With DFT (PBEsol), we obtain for Sn_V in L12 VIr3 (1 in 8) a density of states within about 0.4 eV of the Fermi level of 0.624 states/eV per atom.